Simulation summary

| Compound | Symmetry | Functional | Result |
|---|---|---|---|
| HgNi₂Br₆ | P3̄1m, #162 | r²SCAN+U+rVV10 | nearest-neighbour bond length d(Ni–Br) 2.57 Å; nearest-neighbour bond length d(Hg–Br) 2.79 Å |
| Ti₂NbRh | P4/mmm, #123 | DFT (r2SCAN) | nearest-neighbour bond length d(Ti–Rh) 2.70 Å; nearest-neighbour bond length d(Ti–Nb) 2.80 Å |
| V₄MnRu₃ | P4/mmm, #123 | DFT (r2SCAN) | nearest-neighbour bond length d(V–Mn) 2.56 Å; nearest-neighbour bond length d(V–Ru) 2.58 Å |
| Sr₃Pd₃Cu₂ | Cmcm, #63 | DFT (r2SCAN) | nearest-neighbour bond length d(Pd–Cu) 2.56 Å; nearest-neighbour bond length d(Sr–Pd) 3.09 Å |
| HfTi₃Ru₄ | Pmmm, #47 | DFT (r2SCAN) | nearest-neighbour bond length d(Ti–Ru) 2.63 Å; nearest-neighbour bond length d(Hf–Ru) 2.70 Å |
| Mg₈Ir₂Pd | Immm, #71 | DFT (r2SCAN) | nearest-neighbour bond length d(Mg–Ir) 2.71 Å; Mg–Mg nearest-neighbor distance 2.72 Å; nearest-neighbour bond length d(Mg–Pd) 2.82 Å |
| CsNa₂LiH₄ | Cmcm, #63 | DFT (r2SCAN) | nearest-neighbour bond length d(Li–H) 1.87 Å; nearest-neighbour bond length d(Na–H) 2.36 Å; nearest-neighbour bond length d(Cs–H) 3.07 Å |
| Ti₂RuS₄ | C2/m, #12 | DFT (r2SCAN) | nearest-neighbour bond length d(Ru–S) 2.38 Å; nearest-neighbour bond length d(Ti–S) 2.42 Å |
| La₃YSb₂ | Ibam, #72 | r²SCAN+rVV10 | La–La nearest-neighbor distance 3.24 Å; Y–Y nearest-neighbor distance 3.24 Å; nearest-neighbour bond length d(Y–Sb) 3.31 Å; nearest-neighbour bond length d(La–Sb) 3.34 Å |
| gadolinium bromotungstate (GdWO₄Br) | P1̄, #2 | DFT (r2SCAN) | nearest-neighbour bond length d(W–O) 1.76 Å; nearest-neighbour bond length d(Gd–O) 2.30 Å; nearest-neighbour bond length d(Gd–Br) 2.93 Å |
| AgSeBr₄ | C2/c, #15 | r²SCAN+rVV10 | nearest-neighbour bond length d(Se–Br) 2.46 Å; nearest-neighbour bond length d(Ag–Br) 2.78 Å |
| Bi₂MgTe₄ | R3̄m, #166 | r²SCAN+rVV10 | nearest-neighbour bond length d(Mg–Te) 2.98 Å; nearest-neighbour bond length d(Bi–Te) 3.04 Å |
| Nd6TcO12 | R-3 | DFT (r2SCAN) | nearest-neighbour bond length d(Tc–O) 1.95 Å; nearest-neighbour bond length d(Nd–O) 2.29 Å |
| Ti₂ZnGa | P4/mmm, #123 | DFT (r2SCAN) | Ti–Ti nearest-neighbor distance 2.78 Å; nearest-neighbour bond length d(Zn–Ga) 2.78 Å |
| CsRbCa₂Bi₂ | P4mm, #99 | r²SCAN+rVV10 | nearest-neighbour bond length d(Ca–Bi) 3.22 Å; nearest-neighbour bond length d(Cs–Bi) 3.84 Å; nearest-neighbour bond length d(Rb–Bi) 3.86 Å |
| CaYCuS₃ | Pnma, #62 | DFT (r2SCAN) | nearest-neighbour bond length d(Cu–S) 2.28 Å; nearest-neighbour bond length d(Y–S) 2.74 Å; nearest-neighbour bond length d(Ca–S) 2.86 Å |
| K4TlLa3S8 | R-3m | r²SCAN+rVV10 | nearest-neighbour bond length d(Tl–S) 2.82 Å; nearest-neighbour bond length d(La–S) 2.88 Å; nearest-neighbour bond length d(K–S) 3.18 Å |
| RhIn6Sb2 | P-62m | r²SCAN+rVV10 | nearest-neighbour bond length d(Rh–In) 2.80 Å; nearest-neighbour bond length d(In–Sb) 3.02 Å |
| SOF2 | P21/c | r²SCAN+rVV10 | nearest-neighbour bond length d(S–O) 1.43 Å; nearest-neighbour bond length d(S–F) 1.60 Å |
| PbMn₂Br₆ | C2/m, #12 | r²SCAN+U+rVV10 | nearest-neighbour bond length d(Mn–Br) 2.69 Å; nearest-neighbour bond length d(Pb–Br) 3.00 Å |
| Pd₂VTe₆ | C2/m, #12 | r²SCAN+rVV10 | nearest-neighbour bond length d(Pd–Te) 2.67 Å; nearest-neighbour bond length d(V–Te) 2.74 Å |
| Y₂MgCo₂ | Immm, #71 | DFT (r2SCAN) | Co–Co nearest-neighbor distance 2.22 Å; nearest-neighbour bond length d(Mg–Co) 2.74 Å; nearest-neighbour bond length d(Y–Co) 2.95 Å |
| sodium lutetium germanate (NaLuGeO₄) | Pnma, #62 | DFT (r2SCAN) | nearest-neighbour bond length d(Ge–O) 1.73 Å; nearest-neighbour bond length d(Lu–O) 2.17 Å; nearest-neighbour bond length d(Na–O) 2.33 Å |
| NaAc₄Co₃O₁₂ | Im3̄, #204 | r²SCAN+U | nearest-neighbour bond length d(Co–O) 1.81 Å; nearest-neighbour bond length d(Na–O) 2.13 Å; nearest-neighbour bond length d(Ac–O) 2.78 Å |